Calculated properties

monoclinic Ti3Zr2Ge4 in #14; DFT-r2SCAN; per-atom electron population of the occupied Ge(4p) states 3.1; centroid of the occupied Ge 4p PDOS (E_F = 0) -3.08 eV
monoclinic W3VP8 in #8; DFT-r2SCAN; per-atom electron population of the occupied V(3d) states 4.1; centroid of the occupied V 3d PDOS (E_F = 0) -2.53 eV; per-atom electron population of the occupied W(5d) states 5.2; centroid of the occupied W 5d PDOS (E_F = 0) -3.88 eV; per-atom electron population of the occupied P(3p) states 3.4; centroid of the occupied P 3p PDOS (E_F = 0) -4.80 eV
orthorhombic PdZr3C in #63; DFT-r2SCAN; per-atom electron population of the occupied Zr(4d) states 2.9; centroid of the occupied Zr 4d PDOS (E_F = 0) -2.05 eV; per-atom electron population of the occupied Pd(4d) states 9.2; centroid of the occupied Pd 4d PDOS (E_F = 0) -3.72 eV; per-atom electron population of the occupied C(2p) states 3.3; centroid of the occupied C 2p PDOS (E_F = 0) -3.00 eV
Ti6CON in P42nm; DFT-r2SCAN; per-atom electron population of the occupied N(2p) states 4.1; centroid of the occupied N 2p PDOS (E_F = 0) -5.46 eV